Compound; Case; Method; Remark; Result
gas-phase dissociative electron attachment e⁻ + InCl3(NMe3) → InCl2(NMe3) + Cl⁻; -; r2SCAN-D4//ωB97X-D3(BJ); not checked against measurements; minimum energy thermochemically required for the reaction at 0 K 0.43 eV
low-density a-InGaZnO4 (ρ = 5.53 g/cm³); "O atom (bonded to 1 In, 1 Ga and 1 Zn; 3.74 Å from the defect) at an O vacancy (charge +2; the missing O was bonded to 2 In, 1 Ga and 1 Zn; nearest metals Zn at 2.2 Å, In at 2.5 Å, In at 2.6 Å, Ga at 3.0 Å and Ga at 3.3 Å)"; HSE06 on r2SCAN geometries; "such values missed their lab check; a learned potential made the glass; includes a lasting rearrangement of the glass"; ¹⁷O quadrupole coupling C_Q (eQV_zz/h) 5.86 MHz
an O vacancy near the interface of amorphous HfO2 on amorphous SiO2; 1.2 Å into the amorphous HfO2 from interface 1, total charge +2, reaction: H in the O vacancy + H on a nearby anion → the vacancy + H2; HISS; "one path at one site in one model; an end point may not be fully relaxed; may include a change elsewhere in the stack; not checked against measurements"; back-reaction barrier, E_b,rev 0.93 eV
non-crystalline Ga2O3; "O atom (bonded to 4 Ga; 2.52 Å from the defect) at interstitial H (charge -1; as a hydroxyl; nearest metals Ga at 2.4 Å, Ga at 2.6 Å, Ga at 2.7 Å, Ga at 2.8 Å and Ga at 2.9 Å)"; LAK on r2SCAN geometries; "such values missed their lab check; a learned potential made the glass; metals trap two of the electrons, and in HSE06 such forms are almost never as stable as charge +1; includes a lasting rearrangement of the glass"; ¹⁷O quadrupole coupling C_Q (eQV_zz/h) -2.17 MHz
scandium-doped wurtzite GaN (16.7% of cation sites); zero stress, one Ga40Sc8N48 special quasirandom structure (SQS), single-domain; DFT (PBEsol); not checked against measurements; "elastic stiffness C11 301 GPa; elastic stiffness C12 133 GPa; elastic stiffness C13 111 GPa; elastic stiffness C33 294 GPa; elastic stiffness C44 79 GPa"
bare (110) face of molybdenum; "Mo(CO)6 adsorbed on a full inhibitor layer of butanethiol (bound by BuSH → C4H9S* + ½ H2; 5.9 per nm²), 10 Pa gas pressure, 1.54 nm² cell"; transition-state theory on optB88-vdW//r2SCAN+rVV10; "not checked against measurements; with estimated vibrations"; log₁₀ of the equilibrium fractional surface coverage of the undissociated molecule at 250 °C, reactions excluded -8.6
glassy Si3N4; one N2 molecule, at rest in the deepest energy well of a single cell, centered 2.43 Å from the closest atom of the undisturbed matrix, with a closest contact of 2.16 Å between N and Si; r2SCAN+rVV10; "a learned potential made the glass; for the intact gas, which may also react with the glass"; "net charge of the molecule from Bader analysis -0.21 e; molecular bond distance d_mol 1.115 Å; maximum displacement magnitude among the glass matrix atoms 0.16 Å; strain energy stored in the glass 0.30 eV"
the reaction Hf(N(CH3)2)2(NH)* → Hf(N(CH3)2)2* + NH* on Hf/N-terminated HfN(100); -; harmonic transition-state theory on optB88-vdW//rev-vdW-DF2; "the same calculation in rev-vdW-DF2 missed its lab check on barriers; the program warned about an electronic state"; "log10 of the rate constant of the forward reaction in s⁻¹ at 200 °C -7.4; log10 of the rate constant of the forward reaction in s⁻¹ at 300 °C -3.8; log10 of the rate constant of the forward reaction in s⁻¹ at 400 °C -1.3; lg(k_rev/s⁻¹) at 300 °C, site-normalised, unit coverages 7.9"
second transition state in the aqueous cleavage of the Si-O bond of Si(NHSiH3)(OSiH3)(OH)-OSiH3 (a cluster model of silicon oxynitride) by HF2⁻; "3 further explicit waters, etchant at 1 mol/L, associative path; at this point: H transfer"; B3LYP-D4/C-PCM; the vibrations don't confirm a saddle; "internuclear distance of the scissile Si–O bond to the leaving group 1.872 Å; magnitude of the imaginary vibrational frequency 29 cm^-1"
gaseous GaHMe2; name: hydridodimethylgallium; PBE0-D3(BJ)//ωB97X-D3(BJ); "not checked against measurements; the ion is at best metastable"; "adiabatic electron affinity -0.03 eV; vertical detachment energy of the anion 0.68 eV"
isolated Mo atom on unsupported graphene with a divacancy whose rim has 4 C sites occupied by N; -; RPBE on r2SCAN+rVV10 geometries; "not checked against measurements; leaving the opening costs more"; permeation barrier across the sheet, referenced to the landing site 0.59 eV
clean m-HfO2(-111); etch step CCl4(g) → CCl3 (near the surface, with no covalent bond to it) + Cl (on 1 Hf), where the CCl3 is held as a cation (CCl4 breaking its C-Cl bond), 1.31 nm² surface cell; RPBE//r2SCAN+rVV10; not checked against measurements; "pre-reaction adsorption energy, negative for a bound state 0.38 eV; reaction energy from the separated reactants to the product 1.40 eV"